| compound | case | theory | remark | result |
|---|---|---|---|---|
| the reaction Mo((CH3)3CN)2(C2H5)Cl* → Mo((CH3)3CN)2Cl* + C2H5* on Mo(110) | - | harmonic transition-state theory on optB88-vdW//rev-vdW-DF2 | the same calculation in rev-vdW-DF2 missed its lab check on barriers; a bond is so stretched that an adsorbate may be little more than its pieces; an earlier saddle may be higher | log10 of the rate constant of the forward reaction in s⁻¹ at 200 °C 10.5; log10 of the rate constant of the forward reaction in s⁻¹ at 300 °C 10.8; log10 of the rate constant of the forward reaction in s⁻¹ at 400 °C 11.1 |
| the reaction CH3C(N)N* → CH3CN* + N* on Co(0001) | - | harmonic transition-state theory on optB88-vdW//rev-vdW-DF2 | the same calculation in rev-vdW-DF2 missed its lab check on barriers; the program warned about an electronic state | log10 of the rate constant of the forward reaction in s⁻¹ at 200 °C 5.4; log10 of the rate constant of the forward reaction in s⁻¹ at 300 °C 6.8; log10 of the rate constant of the forward reaction in s⁻¹ at 400 °C 7.8; log10(k_rev/s⁻¹) at 300 °C, per site at unit coverages 3.2 |
| SiI_ads → I_ads + Si_ads on tetragonal-phase MoSi₂(112), Si-terminated | - | harmonic transition-state theory on optB88-vdW//rev-vdW-DF2 | the same calculation in rev-vdW-DF2 missed its lab check on barriers; the surface itself rearranges | log10 of the rate constant of the forward reaction in s⁻¹ at 200 °C 12.0; log10 of the rate constant of the forward reaction in s⁻¹ at 300 °C 12.0; log10 of the rate constant of the forward reaction in s⁻¹ at 400 °C 12.0 |
| the reaction CNC(CH3)NCHO* + O* → CNC(CH3)NCO* + OH* on Ir(111) | - | harmonic transition-state theory on RPBE//rev-vdW-DF2 | - | lg(kf/s⁻¹) at 200 °C, site-normalised, unit coverages -6.6; lg(kf/s⁻¹) at 300 °C, site-normalised, unit coverages -2.9; lg(kf/s⁻¹) at 400 °C, site-normalised, unit coverages -0.3; log10(k_rev/s⁻¹) at 300 °C, per site at unit coverages -4.7 |
| CH₃OH* → CH₃* + OH* on the Mo/N-terminated β-Mo₂N(001) surface | - | harmonic transition-state theory on optB88-vdW//rev-vdW-DF2 | the same calculation in rev-vdW-DF2 missed its lab check on barriers | log10 of the rate constant of the forward reaction in s⁻¹ at 200 °C 0.7; log10 of the rate constant of the forward reaction in s⁻¹ at 300 °C 2.9; log10 of the rate constant of the forward reaction in s⁻¹ at 400 °C 4.4; log10(k_rev/s⁻¹) at 300 °C, per site at unit coverages -6.4; log10 of the fraction of gas-phase collisions with the surface that lead to reaction at 300 °C -4.8 |
| reaction CH₂CHCH₂* + O* → CH₂CCH₂* + OH* on the Ru(0001) surface | - | harmonic transition-state theory on RPBE//rev-vdW-DF2 | - | lg(kf/s⁻¹) at 200 °C, site-normalised, unit coverages -1.4; lg(kf/s⁻¹) at 300 °C, site-normalised, unit coverages 1.2; lg(kf/s⁻¹) at 400 °C, site-normalised, unit coverages 3.0; log10(k_rev/s⁻¹) at 300 °C, per site at unit coverages 5.2 |
| reaction Co(tmeda)Cl2* + SiH3* → Co(tmeda)Cl* + SiH3Cl* on Si-terminated CoSi2(111) | tmeda: tetramethylethylenediamine | harmonic transition-state theory on RPBE//rev-vdW-DF2 | only an estimate, as no saddle converged | lg(kf/s⁻¹) at 200 °C, site-normalised, unit coverages 4.9; lg(kf/s⁻¹) at 300 °C, site-normalised, unit coverages 5.8; lg(kf/s⁻¹) at 400 °C, site-normalised, unit coverages 6.5; log10(k_rev/s⁻¹) at 300 °C, per site at unit coverages 7.8 |
| reaction Sc(CH3NCH2)(N(CH3)2)2* → Sc(N(CH3)2)2* + CH3NCH2* on Al/Sc-terminated Al3Sc(111) | - | harmonic transition-state theory on optB88-vdW//rev-vdW-DF2 | the same calculation in rev-vdW-DF2 missed its lab check on barriers | log10 of the rate constant of the forward reaction in s⁻¹ at 200 °C 8.4; log10 of the rate constant of the forward reaction in s⁻¹ at 300 °C 9.2; log10 of the rate constant of the forward reaction in s⁻¹ at 400 °C 9.8; log10(k_rev/s⁻¹) at 300 °C, per site at unit coverages 7.9 |
| the reaction Rh(CF3C(O)CC(CF3)O)* → Rh* + CF3C(O)CC(CF3)O* on Rh(111) | - | harmonic transition-state theory on r2SCAN+rVV10//rev-vdW-DF2 | the same calculation in rev-vdW-DF2 missed its lab check on barriers; the slab's lower magnetic state isn't used | log10 of the rate constant of the forward reaction in s⁻¹ at 200 °C 6.3; log10 of the rate constant of the forward reaction in s⁻¹ at 300 °C 7.5; log10 of the rate constant of the forward reaction in s⁻¹ at 400 °C 8.4; log10(k_rev/s⁻¹) at 300 °C, per site at unit coverages 11.4 |
| the reaction CHCHCHC* → CCHCHC* + H* on Si-terminated C49-TiSi2(021) (axes a < c < b) | - | harmonic transition-state theory on RPBE//rev-vdW-DF2 | - | log10 of the rate constant of the forward reaction in s⁻¹ at 200 °C 6.4; log10 of the rate constant of the forward reaction in s⁻¹ at 300 °C 7.6; log10 of the rate constant of the forward reaction in s⁻¹ at 400 °C 8.4; log10(k_rev/s⁻¹) at 300 °C, per site at unit coverages 5.6 |
| reaction Ru(acac)3* + H* → Ru(acac)2* + Hacac* on Ru/Si-terminated CsCl-type RuSi(110) | Hacac: acetylacetone (enol), acac: acetylacetonate | harmonic transition-state theory on r2SCAN+rVV10//rev-vdW-DF2 | the same calculation in rev-vdW-DF2 missed its lab check on barriers; the path may rise further; only an estimate, as no saddle converged | lg(kf/s⁻¹) at 200 °C, site-normalised, unit coverages -3.1; lg(kf/s⁻¹) at 300 °C, site-normalised, unit coverages -0.2; lg(kf/s⁻¹) at 400 °C, site-normalised, unit coverages 1.9; log10(k_rev/s⁻¹) at 300 °C, per site at unit coverages -11.1 |
| the reaction SiBr2I2* → SiBrI2* + Br* on Si-terminated tetragonal WSi2(112) | - | harmonic transition-state theory on RPBE//rev-vdW-DF2 | an adsorbate has partly split; a pose with a barely broken bond is lower | log10 of the rate constant of the forward reaction in s⁻¹ at 200 °C 12.0; log10 of the rate constant of the forward reaction in s⁻¹ at 300 °C 12.0; log10 of the rate constant of the forward reaction in s⁻¹ at 400 °C 12.1 |
| Ti(NH₃)Br(ads) → Ti(NH₃)(ads) + Br(ads) on TiN(100) with mixed N/Ti termination | - | harmonic transition-state theory on optB88-vdW//rev-vdW-DF2 | the same calculation in rev-vdW-DF2 missed its lab check on barriers | log10 of the rate constant of the forward reaction in s⁻¹ at 200 °C 1.7; log10 of the rate constant of the forward reaction in s⁻¹ at 300 °C 3.8; log10 of the rate constant of the forward reaction in s⁻¹ at 400 °C 5.4 |
| CH₃C(C)CH₂(ads) → CH₃C(C)CH(ads) + H(ads) on Si-terminated TaSi₂(10-12) | - | harmonic transition-state theory on rev-vdW-DF2 | this method missed its lab check on barriers; the surface itself rearranges | log10 of the rate constant of the forward reaction in s⁻¹ at 200 °C 7.0; log10 of the rate constant of the forward reaction in s⁻¹ at 300 °C 8.0; log10 of the rate constant of the forward reaction in s⁻¹ at 400 °C 8.7 |
| elementary step *CH₃CH → *CH₃C + *H over Sc/Si-terminated ScSi(010) (lattice parameters ordered c < a < b) | - | harmonic transition-state theory on RPBE//rev-vdW-DF2 | - | log10 of the rate constant of the forward reaction in s⁻¹ at 200 °C 3.2; log10 of the rate constant of the forward reaction in s⁻¹ at 300 °C 4.8; log10 of the rate constant of the forward reaction in s⁻¹ at 400 °C 6.0; log10(k_rev/s⁻¹) at 300 °C, per site at unit coverages 3.5 |
| the reaction SiHOC(CH3)(CHC(CH3)(O))* → acac* + SiH* on Co/Si-terminated CoSi(100) | acac: acetylacetonate | harmonic transition-state theory on rev-vdW-DF2 | this method missed its lab check on barriers; the barrier may be too low, as DFT didn't follow the whole path | log10 of the rate constant of the forward reaction in s⁻¹ at 200 °C 1.8; log10 of the rate constant of the forward reaction in s⁻¹ at 300 °C 3.9; log10 of the rate constant of the forward reaction in s⁻¹ at 400 °C 5.4; log10(k_rev/s⁻¹) at 300 °C, per site at unit coverages 6.4 |